Computed values

- α-cristobalite SiO2(101) surface with 4.9 single silanol groups/nm², reaction O-BCl2* + H2O2 → O-BCl(OOH)* + HCl (co-reactant's ligand exchange; following O-H* + BCl3 → O-BCl2* + HCl; the grafted B is bonded to one O of the surface), simulation cell of area 1.63 nm²: transition-state theory on HSE06-D3(BJ)//r²SCAN+rVV10 (remark: r2SCAN+rVV10 missed its lab check on barriers; the products lie above the transition state) log10(kf/s⁻¹) at 400 °C starting from the adsorbed pre-reaction complex 10.2
- Ta(110) with 3.3 F/nm² on the terrace, etch step *TaF + *F → TaF2(g) (the Ta is an adatom, and takes F from the terrace), cell area 1.23 nm²: transition-state theory on r²SCAN+rVV10 (remark: not checked against measurements; a higher saddle may lie on the way; the products lie above the transition state) log10 k for crossing the barrier at 25 °C (k in s⁻¹) 3.0, log10 k for crossing the barrier at 250 °C (k in s⁻¹) 7.2, log10 k for crossing the barrier at 600 °C (k in s⁻¹) 9.4
- (0001) surface of α-Al2O3, hydroxylated with 15.3 bridging OH per nm², reaction O-H* + Nb(OEt)5 → O-Nb(OEt)4* + EtOH (first ligand exchange), simulation cell of area 1.37 nm²: transition-state theory on rev-vdW-DF2//r²SCAN+rVV10 (remark: r2SCAN+rVV10 missed its lab check on barriers; the products lie above the transition state) log10(kf/s⁻¹) at 100 °C starting from the adsorbed pre-reaction complex 8.4, log10(kf/s⁻¹) at 200 °C starting from the adsorbed pre-reaction complex 9.3, log10(kf/s⁻¹) at 300 °C starting from the adsorbed pre-reaction complex 9.9, log10(kf/s⁻¹) at 400 °C starting from the adsorbed pre-reaction complex 10.3
- β-Si3N4(0001) with 6.0 NH2 and 6.0 NH per nm², reaction N-WCl4* + N2H4 → N-WCl3(NHNH2)* + HCl (co-reactant's ligand exchange; following N-H* + WCl5 → N-WCl4* + HCl; the grafted W is bonded to one N of the surface; one surface proton has also moved), 1.50 nm² cell: transition-state theory on r²SCAN+rVV10 (remark: this method missed its lab check on barriers; a lower path may exist; the products lie above the transition state) lg(k/s⁻¹), adsorbed state → TS, at 400 °C 5.4
- bare GaAs(111)A-(2×2), reaction PH2C(CH3)3(g) → PHC(CH3)3* + H* (dissociative adsorption; PHC(CH3)3 goes to the Ga atom and H to the As atom) at two bonded surface atoms (bare Ga and bare As), surface supercell of 1.66 nm²: transition-state theory on rev-vdW-DF2//r²SCAN+rVV10 (remark: r2SCAN+rVV10 missed its lab check on barriers) lg(k/s⁻¹), adsorbed state → TS, at 400 °C 3.5, lg(k/s⁻¹), adsorbed state → TS, at 550 °C 5.3, lg(k/s⁻¹), adsorbed state → TS, at 700 °C 6.5
- GaN(10-10) surface with one terminal Ga-F bond per top-layer Ga and one terminal N-H bond per top-layer N, etch step *Ga + *NH + HF(g) + NH3(g) → *Ga-F + *NH-H + NH3(g) (HF splitting its H-F bond over Ga and NH, with NH3 as the proton's relay), in-plane cell area of 0.99 nm²: transition-state theory on r²SCAN+rVV10 (remark: not checked against measurements; a barrierless path may exist; a higher saddle may lie on the way; the products lie above the transition state; the saddle covers only a later part of the step) log10 rate constant for passage from the start of the path through the transition state (s⁻¹, T = 25 °C) -10.5, log10 rate constant for passage from the start of the path through the transition state (s⁻¹, T = 250 °C) -0.6, log10 rate constant for passage from the start of the path through the transition state (s⁻¹, T = 600 °C) 4.6
- hydroxylated rutile SnO2(110), with 4.7 terminal OH and 4.7 bridging OH per nm², reaction O-H* + GaCl3 → O-GaCl2* + HCl (first ligand exchange), 1.29 nm² cell: transition-state theory on HSE06-D3(BJ)//r²SCAN+rVV10 (remark: r2SCAN+rVV10 missed its lab check on barriers; a lower path may exist; other bonds change too; sensitive to the slab's thickness; the products lie above the transition state) lg(k/s⁻¹), adsorbed state → TS, at 100 °C -2.1, lg(k/s⁻¹), adsorbed state → TS, at 200 °C 1.1, lg(k/s⁻¹), adsorbed state → TS, at 300 °C 3.2, lg(k/s⁻¹), adsorbed state → TS, at 400 °C 4.7
- clean Co(0001), reaction OMe* → O* + CH3* (ligand's decomposition on a metal; following MeOH → OMe* + H), surface supercell of 0.84 nm²: transition-state theory on r²SCAN+rVV10 (remark: not checked against measurements) log10 k (k in s⁻¹) at 100 °C -6.8, log10 k (k in s⁻¹) at 200 °C -2.6, log10 k (k in s⁻¹) at 300 °C 0.2, log10 k (k in s⁻¹) at 400 °C 2.2